At the r²SCAN level, tetragonal W$_{2}$MnPtNi$_{2}$ (P4mm, tetragonal) ((100) plane strained biaxially by -1.6%) shows a density of states within about 0.4 eV of the Fermi level of 0.759 states/eV per atom and a largest spin moment on one atom of 3.333 μB. At the HSE06 level, NaTiSe4 (P21/c) (+1% biaxial strain in the (010) plane) shows a longest distance from Na to its first shell of neighbours of 3.649 Å and a strain normal to the (010) plane of -0.838 %. According to r²SCAN, SrPbW2S8 (I-4) has a hole mass (harmonic mean over directions) of 1.315 m_e. At the LDA+U level, CsK2MnS4 (I-42m) shows a hole mass (harmonic mean over directions) of 3.098 m_e and a largest spin moment on one atom of 2.717 μB.